r²SCAN+D3(BJ) predicts that CuAu-ordered AlGaN2 ((001) biaxial strain, ε = -1%) has a frequency of the lowest Γ-point optical mode (negative values denote imaginary frequencies) of 261.3 cm-1.
r²SCAN gives tetragonal Na2CuMnF6 in P4mm, no. 99 a total magnetic moment per atom of 0.0 μB per atom.
LDA predicts that rhombohedral LaAlO3 in R-3c (+3% biaxial strain in the (0001) plane) has a theoretical bandgap energy of 3.9 eV. In the lab, unstrained LaAlO3 (perovskite, R-3c) shows a band gap of 5.6 eV.
HSE06@PBE gives SnSiC2 in P63mc (+0.75% uniaxial strain along [11-20]) a theoretical minimum direct energy gap of 3.360 eV.
PBE gives SnSi2 in Fm-3m a ΔEf of 0.7 eV per atom.
PET-OMAD-S (machine-learned potential) gives trigonal In3Ga2ScN6 in P3m1, no. 156 an atomic volume of 14 Å^3/atom.
r²SCAN predicts that tetragonal Mg3ZnO4 in P4/mmm, no. 123 (remark: doubtful: it includes the strain energy of another functional's geometry) has a ΔEf of -2.7 eV per atom.
PBEsol gives orthorhombic Ni3Zn3GaSb in Amm2, no. 38 ((001) biaxial strain, ε = +1.2%) a longest center-to-vertex distance in the Ga coordination polyhedron of 2.849 angstrom and a strain perpendicular to the (001) plane of -1.581 %.
PBEsol predicts that 3C-SiC in F-43m, no. 216 (+1.2% [001]/[110] shear strain) (remark: doubtful) has a me* of 0.29 mₑ. Experiment gives unstrained SiC (zincblende, F-43m) an electron mass of 0.31 m_e.
PBE gives PdNi3Ge2Si2 in Pm a D(E) averaged from about 0.2 eV below to about 0.2 eV above EF of 0.339 states/eV per atom.
LDA predicts that TaVN2 in P3m1 (remark: doubtful: it includes the strain energy of another functional's geometry) has a ΔEf of -1.3 eV per atom.
LDA gives tetragonal BaSrZr2O6 in P4/mmm, no. 123 a theoretical bandgap energy of 3.2 eV.